We ran GAM on orthorhombic Al3RuWTi (Amm2, #38) and found that its mean density of states in a window of roughly ±0.2 eV centred on EF is 0.540 states/eV per atom. When orthorhombic ZnSrBaGe (Amm2, #38) (using the BaSrSnGe cell parameters) is calculated with HSE12s, the mean density of states in a window of roughly ±0.2 eV centred on EF is 0.610 states/eV per atom and the average Fermi velocity is 2.365 10⁵ m/s. We ran DFT (PBEsol) on hexagonal InPdHf (P63/mmc, #194) and found that its mean density of states in a window of roughly ±0.2 eV centred on EF is 0.533 states/eV per atom, its free-carrier plasma energy averaged over all directions is 5.313 eV, its intraband plasma frequency ωp (E ∥ ab) is 3.437 eV, its c-axis unscreened plasma energy is 7.813 eV, its directionally averaged resistivity–mean free path product is 10.78 10⁻¹⁶ Ω m² and its ρ0λ within the basal plane is 23.78 10⁻¹⁶ Ω m². We ran HSE06 hybrid DFT on AlB2-type vanadium diboride ([0001]–[1-100] shear strain: +4.5%) and found that its mean density of states in a window of roughly ±0.2 eV centred on EF is 0.300 states/eV per atom, its average Fermi velocity is 6.231 10⁵ m/s, its strain energy per atom is 12.39 meV/atom and its shear component of the stress tensor is 11.50 GPa. We ran DFT (PBEsol) on Hf3Zn2In (P4/mmm) (-0.5% uniaxial strain along [001]) and found that its mean density of states in a window of roughly ±0.2 eV centred on EF is 0.746 states/eV per atom, its strain energy per atom is 0.218 meV/atom and its tension-positive uniaxial stress is -0.478 GPa. We ran HSE06 hybrid DFT on tetragonal FeSrN (P4/nmm, #129) and found that its mean density of states in a window of roughly ±0.2 eV centred on EF is 0.135 states/eV per atom, its spin polarization around the Fermi energy is 11.82 % and its maximum spin magnetic moment on a single atom is 3.066 Bohr magnetons. When trigonal Zn2PtY3 (P-3m1, #164) is calculated with HSE06 hybrid DFT, the mean density of states in a window of roughly ±0.2 eV centred on EF is 0.509 states/eV per atom. We ran HISS on monoclinic VWTa2C2 (Pm, #6) and found that its mean density of states in a window of roughly ±0.2 eV centred on EF is 0.345 states/eV per atom. When La2PtNiN (P4/mmm) is calculated with HSE06 hybrid DFT, the mean density of states in a window of roughly ±0.2 eV centred on EF is 0.381 states/eV per atom, the isotropic shear modulus μ (Hill approximation) is 41.33 GPa, the E_VRH is 110.3 GPa, the second-order elastic constant C11 is 180.4 GPa, the second-order elastic constant C12 is 80.75 GPa and the second-order elastic constant C13 is 60.85 GPa. When rhombohedral Hf2MgC (R-3m, #166) is calculated with HSEsol, the mean density of states in a window of roughly ±0.2 eV centred on EF is 0.350 states/eV per atom and the average Fermi velocity is 4.529 10⁵ m/s. We ran HSE06 hybrid DFT on orthorhombic ScYSi2 (Amm2, #38) (using the YScGe2 cell parameters) and found that its mean density of states in a window of roughly ±0.2 eV centred on EF is 0.446 states/eV per atom and its average Fermi velocity is 5.286 10⁵ m/s. We ran WC on trigonal In2AuCu2 (P3m1, #156) (using the Ni2AuIn2 cell parameters) and found that its mean density of states in a window of roughly ±0.2 eV centred on EF is 0.244 states/eV per atom. We ran r2SCAN meta-GGA on tetragonal Pt4BP (P4/mmm, #123) and found that its mean density of states in a window of roughly ±0.2 eV centred on EF is 0.268 states/eV per atom, its free-carrier plasma energy averaged over all directions is 6.133 eV, its intraband plasma frequency ωp (E ∥ ab) is 5.283 eV, its c-axis unscreened plasma energy is 7.552 eV, its directionally averaged resistivity–mean free path product is 11.71 10⁻¹⁶ Ω m² and its ρ0λ within the basal plane is 17.20 10⁻¹⁶ Ω m². When tetragonal NiRuCaSi2 (I-4m2, #119) (using the CaRuPtSi2 cell parameters) is calculated with LAK, the mean density of states in a window of roughly ±0.2 eV centred on EF is 0.434 states/eV per atom. We ran DFT-LDA on tetragonal VGeSb (I4mm, #107) and found that its mean density of states in a window of roughly ±0.2 eV centred on EF is 0.582 states/eV per atom and its average Fermi velocity is 3.588 10⁵ m/s. We ran r2SCAN meta-GGA on monoclinic In4PN2Sb (Pm, #6) and found that its mean density of states in a window of roughly ±0.2 eV centred on EF is 0.140 states/eV per atom. We ran DFT (PBEsol) on orthorhombic Sc3GeSe2 (Immm, #71) (-1.5% [100] uniaxial strain) and found that its mean density of states in a window of roughly ±0.2 eV centred on EF is 0.332 states/eV per atom, its strain energy per atom is 1.659 meV/atom and its tension-positive uniaxial stress is -1.758 GPa. We ran HSEsol+SOC on trigonal Au2Ca2PSb (P3m1, #156) (at 3 gigapascals) and found that its mean density of states in a window of roughly ±0.2 eV centred on EF is 0.015 states/eV per atom. We ran SOGGA on Sc2SbS (R-3m) and found that its mean density of states in a window of roughly ±0.2 eV centred on EF is 0.474 states/eV per atom, its average Fermi velocity is 4.786 10⁵ m/s, its free-carrier plasma energy averaged over all directions is 3.917 eV, its intraband plasma frequency ωp (E ∥ ab) is 4.436 eV, its c-axis unscreened plasma energy is 2.584 eV and its directionally averaged resistivity–mean free path product is 16.18 10⁻¹⁶ Ω m². When tetragonal Zr3Ag (I4/mmm, #139) is calculated with DFT (PBEsol), the mean density of states in a window of roughly ±0.2 eV centred on EF is 1.120 states/eV per atom, the average Fermi velocity is 2.884 10⁵ m/s, the directionally averaged resistivity–mean free path product is 11.79 10⁻¹⁶ Ω m², the ρ0λ within the basal plane is 11.67 10⁻¹⁶ Ω m² and the ρλ along the c-axis is 12.03 10⁻¹⁶ Ω m². We ran mBEEF on L12 yttrium trialuminide and found that its mean density of states in a window of roughly ±0.2 eV centred on EF is 0.273 states/eV per atom, its average Fermi velocity is 8.988 10⁵ m/s and its energy relative to the P63/mmc phase is 29.57 meV/atom. We ran SCAN on ZrTaC (R3m) and found that its mean density of states in a window of roughly ±0.2 eV centred on EF is 0.602 states/eV per atom and its average Fermi velocity is 4.277 10⁵ m/s. When tetragonal In2AuZr (P4/mmm, #123) is calculated with rev-vdW-DF2, the mean density of states in a window of roughly ±0.2 eV centred on EF is 0.417 states/eV per atom and the average Fermi velocity is 5.778 10⁵ m/s. When hexagonal Al2Ti6As (P-62m, #189) (using the Ti6Ga2As cell parameters) is calculated with DFT (PBEsol), the mean density of states in a window of roughly ±0.2 eV centred on EF is 0.869 states/eV per atom.